Computed values

We ran HSE06 on the complex formed by a substitutional Lu impurity at the Hf site and a substitutional Ta impurity at the Hf site (LuHf–TaHf) in monoclinic HfO2 (space group P21/c) (charge -1, spin 1/2, about C1 symmetry, nucleus: O with 1 Hf at 2.00 Å, 1 Ta at 2.02 Å and 1 Lu at 2.25 Å, 2.02 Å from the atom with the most spin) and found that its ¹⁷O isotropic hyperfine coupling constant is 4.71 MHz, its ¹⁷O anisotropic hfi parameter (A∥ − a)/2 is -3.80 MHz, its nuclear quadrupole coupling constant of ¹⁷O is -1.89 MHz, its asymmetry parameter η is 0.71, its spin-up minus spin-down electron count in the atom's Voronoi cell is 0.039 electrons and its net s-electron spin within the atom's projector augmented-wave sphere is -0.001 electrons.
When Hf on Al's site next to a vacancy of Al in α-Al2O3 (space group R-3c) (charge +2, spin 2, about C1 symmetry, nucleus: O with 4 Al at 1.87 to 1.98 Å, 4.84 Å from the atom with the most spin) is calculated with DD-PBE0 on HSE06 geometries (remark: the ground state is unsure), the ¹⁷O isotropic hyperfine coupling constant is -7.97 MHz, the ¹⁷O anisotropic hfi parameter (A∥ − a)/2 is -5.38 MHz, the nuclear quadrupole coupling constant of ¹⁷O is 3.01 MHz and the spin-up minus spin-down electron count in the atom's Voronoi cell is 0.120 electrons.
When the complex formed by a substitutional Hf impurity at the Zr site and a substitutional Mg impurity at the Zr site (HfZr–MgZr) in m-ZrO2 (charge -1, spin 1/2, about C1 symmetry, nucleus: O with 2 Zr at 1.99 to 2.02 Å and 1 Mg at 2.14 Å, 2.77 Å from the atom with the most spin) is calculated with PBEsol on HSE06 geometries (remark: this charge is never the stable one), the ¹⁷O isotropic hyperfine coupling constant is -3.61 MHz, the ¹⁷O anisotropic hfi parameter (A∥ − a)/2 is -9.46 MHz, the nuclear quadrupole coupling constant of ¹⁷O is 1.26 MHz and the spin-up minus spin-down electron count in the atom's Voronoi cell is 0.060 electrons.
We ran HSE06 on the complex formed by a substitutional Y impurity at the Hf site and a H interstitial (Y(Hf)–H(i)) in HfZrO4 (space group Pc) (polar orthorhombic phase, Hf and Zr in alternate (001) planes, charge -1, spin 1/2, about C1 symmetry, nucleus: O with 1 Hf at 2.10 Å, 2 Zr at 2.13 to 2.20 Å and 1 Y at 2.38 Å, 2.2 Å from the atom with the most spin) (remark: this charge is never the stable one) and found that its ¹⁷O isotropic hyperfine coupling constant is -8.92 MHz, its ¹⁷O anisotropic hfi parameter (A∥ − a)/2 is -5.65 MHz, its nuclear quadrupole coupling constant of ¹⁷O is 1.76 MHz, its asymmetry parameter η is 0.71, its spin-up minus spin-down electron count in the atom's Voronoi cell is 0.052 electrons and its net s-electron spin within the atom's projector augmented-wave sphere is 0.001 electrons.